Simulation summary

* an S vacancy with added 2 H near the interface of amorphous Al2O3 on monolayer MoS2, 1.5 Å into the monolayer MoS2 from interface 1: HSE06+D3(BJ) (remark: one site in one model; not checked against measurements) binding energy (positive if bound) relative to 2 separate atoms of interstitial H 1.0 Å into the amorphous Al2O3 (Fermi level at the VBM of monolayer MoS2) -1.05 eV, binding energy (positive if bound) relative to 2 separate atoms of interstitial H 1.0 Å into the amorphous Al2O3 (Fermi level at mid-gap of monolayer MoS2) -0.59 eV, binding energy (positive if bound) relative to 2 separate atoms of interstitial H 1.0 Å into the amorphous Al2O3 (Fermi level at the CBM of monolayer MoS2) 0.63 eV